When Ti4Ga2Sn3Ge3 (Cm) is calculated with DFT (LDA), the computed band gap is 0.00 eV.
When a Mn-for-Re substitution in a sheet of ReOF2 (1 of 8 replaced) is calculated with DFT-PBEsol (remark: doubtful: the moment doesn't fit the electron count, so bands are partly filled on this k-mesh), the net spin moment of the cell is 1.333 μB and the largest spin moment on one atom is 1.857 μB.
We ran DFT-r2SCAN on the ZrWSi(001) surface (Pnma) (slab thickness = 8.2 Å) and found that its mean distance to the nearest neighbour is 2.596 Å, its distance between the film's outermost nuclei is 6.591 Å and its shortest distance between two atoms is 2.511 Å.
When a neutral Ca self-interstitial in CaPS3 (R-3) (40 atoms/cell) is calculated with rVV10 (remark: doubtful: the moment doesn't fit the electron count, so bands are partly filled on this k-mesh), the computed widest gap near the Fermi level is 2.345 eV and the computed gap between filled and empty levels is 0.000 eV.
We ran DFT-PBEsol on LuPtSi (Fdd2) (remark: doubtful: it relaxed to a cell whose proportions differ from the given one's by over 8%) and found that its volume is 18.9 Å³/atom.
When an In-for-Sn substitution in SnGe5Si2 (I-4) (12.5% In doping) is calculated with DFT-HSE06, the computed gap between filled and empty levels is 0.000 eV.
When Ta2Re4W (C2/m) is calculated with HISS+SOC (remark: doubtful: it includes the strain energy of another functional's geometry), the energy of mixing from Ta2W5 and Ta2Re5 in the C2/m structure is -59.52 meV/atom.
When a neutral Ti-on-W antisite in Hf2WTiC4 (R3m) (32-atom cell, from the pure elements) is calculated with DFT-r2SCAN, the formation energy is -2.36 eV.
We ran AM05 on a W-for-Ta substitution in InTaO4 (C2/m) (1 of 6 replaced) and found that its computed widest gap near the Fermi level is 3.092 eV and its computed gap between filled and empty levels is 0.289 eV.
When Hf15B3C2N10 (C2/m) (close pair) is calculated with r²SCAN+SOC, the density of states within about 0.4 eV of the Fermi level is 0.210 states/eV per atom.
We ran DFT-r2SCAN on a neutral Fe self-interstitial in YFePdSi2 (I-4m2) (25-atom host supercell, chemical potentials taken from the elemental phases) and found that its formation energy is 3.16 eV.
When the neutral H interstitial in Y5Ge3 (Fmmm) (supercell of 32 atoms, under yttrium-rich conditions) is calculated with PET-MAD-S 1.6 (machine-learned potential), the formation energy is -1.38 eV.